First-principles data

GGA-PBEsol gives Cd6Ga2N [Fm-3m, #225] (cell parameters taken from Mg6Ga2N) an electronic DOS in a window of about ±0.2 eV centered on the Fermi energy of 0.339 states/eV per atom.
PET-OMAD-S (machine-learned potential) gives Nb2Ru [P-3m1, #164] a Hill shear modulus of 76.21 GPa, a Young's modulus (Voigt–Reuss–Hill average) of 204.1 GPa, an elastic stiffness coefficient c11 of 309.6 GPa, an elastic stiffness coefficient c12 of 160.7 GPa, an elastic stiffness coefficient c13 of 168.0 GPa and an elastic stiffness coefficient c33 of 294.3 GPa.
GGA-PBEsol predicts that MgCdZnMoO6 [R3] has an elastic stiffness coefficient c13 of 80.89 GPa, an elastic stiffness coefficient c33 of 185.3 GPa, an elastic stiffness coefficient c44 of 56.00 GPa, a polycrystalline Poisson's ratio ν (Hill average) of 0.297, a polycrystalline P-wave velocity of 6.097 km s⁻¹ and a vt (polycrystal) of 3.275 km s⁻¹.
DFT-LDA gives ScTiFe4 [F-43m, #216] (remark: doubtful) a magnetic moment of 0.93 Bohr magnetons per atom.
GFN1-xTB (tight binding) predicts that ordered Ge0.1Si0.9 [R3m, #160] has an elastic stiffness coefficient c44 of 40.08 GPa, a polycrystalline Poisson's ratio ν (Hill average) of 0.271, an empirical-model Hv of 6.774 GPa, a polycrystalline P-wave velocity of 7.660 km s⁻¹, a vt (polycrystal) of 4.292 km s⁻¹ and a ΘD (elastic) of 506.1 K.
PBEsol+DMFT gives Zn2TiSnO6 [R3, #146] (cell parameters taken from Zn2HfSnO6) a largest screened d-shell local moment in the paramagnetic phase of 0.027 Bohr magnetons and a highest instantaneous on-site magnetic moment of the d electrons of 1.156 Bohr magnetons.
HSE06 hybrid DFT gives TiCoNiZn [F222, #22] (remark: doubtful: the average over energy may be far from the value at the Fermi level itself, and can even change the other way) an electronic DOS in a window of about ±0.4 eV centered on the Fermi energy of 0.330 states/eV per atom.
r2SCAN meta-GGA predicts that W2TaSi2C5 [P3m1, #156] has a formation energy of 0.19 eV/atom.
HSE06 hybrid DFT gives TiNb2WN4 [P3m1, #156] a lowest q = 0 optical phonon frequency ν_opt (minus sign if imaginary) of 117.8 cm-1.
GGA-PBEsol gives ZnIn4As4S [R3m] a bulk elastic modulus of 57 GPa.
MS-PBEl predicts that AlPS3Se [P1, #1] (+1.6% (001) biaxial strain, out-of-plane dimension fixed) has a calculated minimum direct energy gap of 2.795 eV.
MACE-MPA-0 (machine-learned potential) predicts that SbAlPAs [Cc, #9] (cell parameters taken from TlAlPAs) has a lowest q = 0 optical phonon frequency ν_opt (minus sign if imaginary) of 31.53 cm-1.
SOGGA11 gives LiAg2SbS4 [I-4] (-1% uniaxial strain along [110]) a volume per atom of 25.6 Å³/atom.
TPSS gives ordered In0.5Al0.5N [P3m1, #156] a calculated minimum direct energy gap of 0.898 eV. As measured, In0.5Al0.5N (alloy, wurtzite, P63mc) has an optical gap of 2.56 eV (film, sputtered on sapphire, degenerate n-type 10^20-10^21 cm-3, Burstein-Moss shifted).
HISS gives Sc3GaO [Pm-3m, #221] a calculated energy band gap of 0.00 eV.
r2SCAN+rVV10 predicts that manganese gallium oxide (MnGa2O4) [P-3m1, #164] (remark: not the ground state; without LO-TO splitting) has an ω_max(Γ) of 698 cm-1.
vdW-DF2 gives B19 WIr (under biaxial strain of -2.25% in the (010) plane) (remark: without LO-TO splitting) an ω_max(Γ) of 185 cm-1.
r2SCAN meta-GGA predicts that ordered Ge0.6Si0.4 [Imm2, #44] has a lowest q = 0 optical phonon frequency ν_opt (minus sign if imaginary) of 71.20 cm-1.
r2SCAN meta-GGA gives ZnInNO [Pmc2_1, #26] a κl,avg (300 K) of 16.29 W m-1 K-1 and an isotropic average of the lattice thermal conductivity tensor at 300 K in the absence of isotopic disorder of 16.57 W m-1 K-1.
r2SCAN meta-GGA predicts that CdSnS2 [C2/m] (+2.4% biaxial strain in the (001) plane) has a maximum first-shell bond length around tin of 2.935 angstrom and an out-of-plane strain ε⊥ for the (001) orientation of -2.128 %.
HSE06 hybrid DFT gives Ga5PAs4 [I-4m2] (+0.8% biaxial strain in the (001) plane) (remark: without LO-TO splitting) an ω_max(Γ) of 356 cm-1.
PET-OMat-S+D3(BJ) (machine-learned potential) predicts that AlAsSiSe [P3m1, #156] has a highest zone-center phonon frequency of the computed cell of 490.8 cm-1.
GGA-PBEsol predicts that Sr2TiRuO6 [Fm-3m] has a magnetic moment of 0.19 Bohr magnetons per atom.
LAK predicts that Mn2FeHf3Sb6 [P-31m, #162] has a magnetic moment of 0.98 Bohr magnetons per atom.